[PBEsol] LuSc2InGaN5 (Imm2) (remark: doubtful): direction-averaged optical dielectric constant = 9.650, isotropically averaged refractive index n(λ → ∞) = 3.107
[HLE16] Lu₂HfO₅ (C2/c): direction-averaged optical dielectric constant = 3.639, isotropically averaged refractive index n(λ → ∞) = 1.908